DFT-HSE06 gives a (110) film of Co4Cu (about 12 Å thick ({210} on the underlying cubic axes), with Ru for the outermost Co) a density of states within about 0.2 eV of the Fermi level of 0.278 states/eV per atom, a spin polarisation near the Fermi level of -25.63 % and a largest spin moment on one atom of 2.190 μB. DFT-r2SCAN gives a (100) surface slab of magnesium nickel silicide MgNi2Si2 (about 11 Å thick (on the ordered crystal's own axes), with In for the outermost Mg) a density of states within about 0.2 eV of the Fermi level of 0.413 states/eV per atom. DFT-HSE06 gives the (11-20) surface of hexagonal Nb4InC2Bi (No. 187) (4.9 Å film) a density of states within about 0.2 eV of the Fermi level of 0.435 states/eV per atom. DFT-HSE06 gives the (11-20) surface of trigonal barium scandium sulfide BaSc2S3 (No. 164) (3.8 Å film) a density of states within about 0.2 eV of the Fermi level of 0.365 states/eV per atom. optB86b-vdW gives the (10-11) surface of trigonal V-Ru compound V2Ru (No. 164) (10.7 Å film) a density of states within about 0.2 eV of the Fermi level of 0.965 states/eV per atom. PBEsol+SOC gives the (100) surface of Pu2Ni2Sn (P4/mbm) (3.5 Å film) (remark: not the ground state) a density of states within about 0.2 eV of the Fermi level of 3.173 states/eV per atom and a largest spin moment on one atom of 4.927 μB. HISS predicts that rhombohedral vanadium tantalum niobium carbide VTa2NbC4 (No. 160) has a density of states within about 0.2 eV of the Fermi level of 0.304 states/eV per atom. DFT-PBEsol gives the (10-10) surface of hexagonal Ba-Ag-In compound Ba2Ag3In6 (No. 189) (14.9 Å film) a density of states within about 0.2 eV of the Fermi level of 0.386 states/eV per atom. DFT-PBEsol gives a (110) film of PdNi2Zn3 (about 8 Å thick, with Pt for the outermost Ni) (remark: doubtful) a density of states within about 0.2 eV of the Fermi level of 0.549 states/eV per atom. DFT-r2SCAN predicts that the (100) surface of WPt2Ni2 (C2/m) (9.0 Å film) has a density of states within about 0.2 eV of the Fermi level of 0.834 states/eV per atom. DFT (LDA) gives a (10-10) surface slab of scandium zirconium nitride ScZr2N3 (about 11 Å thick ({211} on the underlying cubic axes), with O for the outermost N) a density of states within about 0.2 eV of the Fermi level of 0.366 states/eV per atom. DFT-PBEsol gives the (10-11) surface of Ti6Ni7 (R-3m) (4.0 Å film) a density of states within about 0.2 eV of the Fermi level of 1.513 states/eV per atom.